Formula & Case & Functional & Remark & Defect formation energy at the valence band maximum (q = +2) [eV] \\
\hline
germanium & interstitial Al, in the growth that favours it most, with chemical potentials relative to the elements of 0 eV for Al & r2SCAN with HSE06 band edges & an unsure finite-size correction; a lower state may be missing; the defect may not keep this charge in a larger cell; not checked against measurements & 2.91 \\